Calculated properties

At the harmonic transition-state theory on RPBE//rev-vdW-DF2 level, the reaction SiHCl3* → SiCl3* + H* on Co/Si-terminated CoSi(100) precovered with 3.4 CO per nm² (1.17 nm² cell) (remark: an earlier saddle may be higher; may be too fast, as any rise to the separated fragments isn't counted) shows a log10 of the reactive sticking probability at 300 °C, assuming no blocking by the layer of -8.1.
According to CCSD(T)//ωB97X-D3(BJ), the homogeneous gas-phase protolytic reaction between W(OH)F5 and H2O producing W(OH)2F4 and HF (remark: the same calculation in ωB97M-V missed its lab check on transition metals' reaction enthalpies) has a ΔrH(298 K) of 16.1 kJ mol⁻¹.
At the r2SCAN level, C on O's site next to Ga on Hf's site in HfZrO4 (Pc) (polar orthorhombic phase, Hf and Zr in alternate (001) planes, charge +1, on the O site with 2 Hf at 2.12 to 2.24 Å and 2 Zr at 2.15 to 2.26 Å) shows a QTAIM charge of a single O atom 3.0 Å away from the defect centre of -1.31 e, a QTAIM charge of a single Hf atom 3.1 Å away from the defect centre of 2.63 e, a QTAIM charge of a single Zr atom 3.2 Å away from the defect centre of 2.66 e, an O Bader charge averaged over 2 atoms located 3.3 Å from the center of the defect of -1.35 e, a QTAIM charge of a single O atom 3.4 Å away from the defect centre of -1.35 e and a QTAIM charge of a single Zr atom 3.5 Å away from the defect centre of 2.67 e.
According to r2SCAN molecular dynamics, the recoil ejection of N from the surface of isolated h-BN monolayer (outermost surface N, 3-fold coordinated to B, one run after a 20.66 eV kick straight out along the normal, lateral cell area 4.06 nm², 0 K) has an elevation of N relative to its starting height at an elapsed time of 40.11 fs of 3.54 Å and an elevation of N relative to its starting height at an elapsed time of 51.81 fs of 4.07 Å.
At the ωB97M-V/SMD//B3LYP-D4 level, the aqueous-phase reaction of OH⁻ with GeH2(GeH3)-GeH3 (Ge cluster model) that breaks the Ge-Ge bond (microsolvated with 1 extra H2O, 1 mol·L⁻¹ etchant, adduct-free direct route) (remark: this method missed its lab check; with so few waters the separated reactants lie too high, so the etchant seems too reactive) shows a ΔE_elec of the reactant complex vs. separated reactants of -15.0 kJ mol⁻¹, an electronic energy of the reaction intermediate (bond broken, new group bound to the centre) relative to the isolated reactants of 11.0 kJ mol⁻¹, an electronic energy ΔE of the second TS (transfer of H) measured from the separated reactants of 57.9 kJ mol⁻¹ and an electronic energy change from the isolated reactants to the product complex of -1.1 kJ mol⁻¹.
According to r2SCAN ΔSCF on r2SCAN+rVV10 geometries, a C atom (in C5MoO5; bonded to O and Mo) of reacted Mo(CO)6 (split into C5MoO5 (on Pd) and CO (on Pd)) on Pd(111) (clean surface) (adsorption density 0.95 nm⁻²) (remark: not checked against measurements; other products may be lower; a charge-transfer final state, so the main line may lie higher) has a C 1s core-level shift (work function of the adsorbate-free surface added) with respect to C bound to O and Mo in gaseous molybdenum hexacarbonyl of -2.55 eV and a final-state (screening) part of the C 1s shift (relative to C bonded to O and Mo in gaseous hexacarbonylmolybdenum, after adding the adsorbate-free surface's work function) of -2.69 eV.
According to LAK on r2SCAN geometries, an O atom (bonded to 2 In and 2 Zn; 3.10 Å from the defect) at an O vacancy holding one H (charge +1; as H on metal; the missing O was bonded to 1 Ga and 3 Zn; nearest metals Zn at 1.8 Å, Zn at 2.0 Å, Zn at 2.3 Å, Ga at 2.9 Å and Zn at 3.4 Å) in amorphous indium gallium zinc oxide with an atomic ratio of In:Ga:Zn = 2:1:3 (remark: such values missed their lab check; a learned potential made the glass) has a ¹⁷O quadrupolar coupling constant C_Q of 2.98 MHz.
According to LDA, a rock-salt SrO supercell with 4 of its 16 Sr atoms replaced by Mg (one special quasirandom structure, stress-free geometry, space group P1, pseudocubic a ≤ b ≤ c, mechanically clamped single domain at 0 K) (remark: not checked against measurements) has a dielectric constant along a between fields of ±1 MV/cm of 28.0, an electric-field-induced polarisation at 1 MV/cm along the stiffer of the ±a directions of 2.24 μC/cm², an energy stored per unit volume at 1 MV/cm along a, in the less easily polarised sense of 1.09 J/cm³, an a-axis polarisation induced by a field of 1 MV/cm in the more polarisable sense of 2.54 μC/cm² and a stored energy density at 1 MV/cm along a (softer field polarity) of 1.29 J/cm³.
According to rev-vdW-DF2, *CH2N → *CH2 + *N on the Al/Ru-terminated RuAl(110) facet (remark: not checked against measurements) has a ΔEr (each adsorbed species calculated separately) of 0.02 eV.
At the RPBE//r2SCAN+rVV10 level, the reaction CH3* → CH3(g) (desorption of a radical) at a surface Ga atom on otherwise clean GaP(110) (a neighbouring P bears nothing, 1.25 nm² cell) (remark: not checked against measurements) shows an energy cost of desorption of 0.91 eV.
At the r2SCAN+rVV10//rev-vdW-DF2 level, the bond-breaking step HCOOH* → HCOO* + H* on oxygen-precovered ruthenium (0001), 9.8 O nm⁻² (lateral cell area: 1.02 nm²) (remark: the same calculation in rev-vdW-DF2 missed its lab check on clean surfaces' barriers) shows an ETS − EIS, with the adsorbed reactant as initial state of 0.83 eV, a reverse reaction barrier with respect to separately adsorbed products of 1.21 eV and a transition-state energy relative to that on the clean surface, both referenced to the gas phase of 0.32 eV.
At the r2SCAN+rVV10 + harmonic transition-state theory on rescaled rev-vdW-DF2 geometries and vibrations level, B migration toward the interior of RhAl at its Al/Rh-terminated (110) facet (1.3 B/nm², most stable surface site → most stable subsurface site within the top 2.15 Å) (remark: not checked against measurements; run without spin, though it may be magnetic) shows a log₁₀ k (T = 200 °C, k in s⁻¹) of 1.2, a log₁₀ k (T = 300 °C, k in s⁻¹) of 3.2 and a log₁₀ k (T = 400 °C, k in s⁻¹) of 4.6.